Q: What does HSE06 give for a (001)-oriented surface of reidite (zirconium silicate) (space group I4$_1$/a) (terminated by 2 O, with ZrSi beneath, from the bulk band edges)?
A: The E$_{vac}$ − E$_{CBM}$ is 2.8 eV.

Task: estimate the r2SCAN result for a (001)-oriented BeGeAsP surface (space group Cc) (terminated by half a layer of AsP, with BeGe beneath, from the bulk band edges).
Answer: E$_{vac}$ − E$_{CBM}$ 4.5 eV

Q: What does r2SCAN give for the (11-1) surface of Ba(BF4)2 (space group C2/m) (ending in 2 F over F, from the bulk band edges)?
A: The E$_{vac}$ − E$_{CBM}$ is 0.5 eV.

Q: What does HSE06 give for a (001)-oriented DyMoO$_4$Cl surface (space group C2/m) (O-terminated, with Mo beneath, from the bulk band edges) (remark: 4f levels left out)?
A: The E$_{vac}$ − E$_{CBM}$ is 5.0 eV.

Q: What does HSE06 give for a (20$\bar{1}$)-oriented Y$_2$Ag$_3$BiS$_6$ surface (space group C2/m) (terminated by half a layer of Ag, with Ag and 3 S beneath, from the bulk band edges)?
A: The E$_{vac}$ − E$_{CBM}$ is 2.9 eV.

Q: What does r2SCAN+rVV10 give for the (010) surface of K4ZnBi2 (space group C2221) (ending in half a plane of K over K2Zn, from the bulk band edges)?
A: The E$_{vac}$ − E$_{CBM}$ is 1.6 eV.

Q: What does r2SCAN give for a (100)-oriented NiCr$_2$S$_4$ surface (space group C2/m) (terminated by half a layer of Ni, with S beneath, from the bulk band edges)?
A: The E$_{vac}$ − E$_{CBM}$ is 5.3 eV.

Task: estimate the HSE06 result for a (101̄4)-oriented surface of scandium indium fluoride ScInF₆ (space group R3̄, no. 148) (terminated by 2 F, with ScInF₂ beneath, from the bulk band edges).
Answer: E$_{vac}$ − E$_{CBM}$ 4.6 eV

Q: What does r2SCAN+rVV10 give for the (110) surface of Mg4MnTe4Se (space group I-4) (ending in half a plane of Mg over Te, from the bulk band edges)?
A: The E$_{vac}$ − E$_{CBM}$ is 3.4 eV.

Task: estimate the r2SCAN result for a (001)-oriented surface of celestine (strontium sulfate) (O-terminated, with O and Sr beneath, from the bulk band edges).
Answer: E$_{vac}$ − E$_{CBM}$ 0.8 eV

Q: What does HSE06 give for a (010)-oriented surface of barium plutonate (BaPuO$_3$) (space group Pnma) (BaO-terminated, with O beneath, from the bulk band edges)?
A: The E$_{vac}$ − E$_{CBM}$ is 0.8 eV.

Task: estimate the r2SCAN result for a (10$\bar{1}$4)-oriented Tl$_2$Zr$_3$OF$_{12}$ surface (space group R$\bar{3}$m) (terminated by half a layer of F, with half a layer of F and F beneath, from the bulk band edges).
Answer: E$_{vac}$ − E$_{CBM}$ 3.1 eV